Calculated properties

Calculations on AgMo (Amm2) with WC yield a calculated band gap of 0.00 eV.
Calculations on WSi2C3 (Imm2) with BEEF-vdW yield a calculated band gap of 0.00 eV.
Calculations on LaNi₄Zn₂ (I4/mmm) with HSE06 yield a calculated band gap of 0.00 eV.
Calculations on CaNi₄O₈ (R3̄m) (-1.5% uniaxial strain along [0001], other dimensions held) with HSE06 yield a calculated band gap of 1.60 eV.
Calculations on Cr₄N (Cmmm) (at 2.5 GPa) with HSE06 yield a calculated band gap of 0.00 eV.
With HSE06, we obtain for Tl2PdHgCl6 (C2/m) (+4.5% shear strain between [001] and [010]) a calculated band gap of 2.83 eV.
With vdW-DF-C09, we obtain for MgRh2Ga (Fm-3m) a calculated band gap of 0.00 eV.
With rVV10, we obtain for GaSeI (C2/m) (on the lattice of AlSeI) a calculated band gap of 0.82 eV.
With HISS, we obtain for AsB₂P (P4̄m2) a calculated band gap of 2.15 eV.
With r2SCAN+D4, we obtain for CaI₆Mg₂ (C2/m) a calculated band gap of 4.06 eV.
Calculations on Ga4NP2As (P-4m2) with evGW@r2SCAN yield a calculated band gap of 1.15 eV.
Calculations on MnCo (Pmma) (+1% biaxial strain in the (001) plane, other dimensions held) with HSEsol yield a calculated band gap of 0.00 eV.